RPBE//rev-vdW-DF2 predicts that the reaction Rh(EtCp)(chd)* + O* → Rh(chd)* + cyclo[C(CH2CH3)(O)CHCHCHCH]* on Rh(111) precovered with 7.6 O per nm² (1.57 nm² cell, chd: 1,3-cyclohexadiene) (remark: the layer rearranges into a lower form than its reference; includes a transfer of charge that depends on the cell, and is probably overstated; the layer has a lower arrangement that the search missed; the layer rearranges into a higher form than its reference, and a lower one may exist; the search may have missed a lower arrangement of the layer; the path may rise further; only an estimate, as no saddle converged) has an activation energy relative to the separately adsorbed reactants of 3.36 eV.
PBEsol on HSE06 geometries predicts that the complex formed by tungsten replacing hafnium and an oxygen interstitial in hafnium zirconate (HfZrO₄) [Pc] (polar orthorhombic phase, Hf and Zr in alternate (001) planes, charge -1, spin 1/2, about C1 symmetry, nucleus: Zr with 7 O at 2.05 to 2.28 Å, 3.48 Å from the atom with the most spin) (remark: hardly checked against measurements for such a metal; the isotropic part lacks core polarization) has an anisotropic component (A∥ − A_iso)/2 of the ⁹¹Zr hyperfine tensor of -1.11 MHz.